Calculated properties

Compound, System, Theory, Remark, ω_harm [cm^-1], Harmonic frequency with H replaced by D [cm^-1]
α-cristobalite SiO₂(101) surface with 4.9 single silanol groups per nm², "band of the Ti-O stretch of O bonded to Hf and Ti (one mode per cell) at the reacting site after the step Hf-O-H* + Ti(OMe)4 → Hf-O-Ti(OMe)3* + MeOH (earlier: HfCl4 binds at O-H and loses Cl as HCl, then H2O replaces the grafted group's Cl with OH, releasing HCl (three times)), 1.6 nm² supercell", r2SCAN+rVV10, "such values missed their lab check in r2SCAN+rVV10; the product may have lower forms; less sure, as it couples to atoms that were held", 779, 779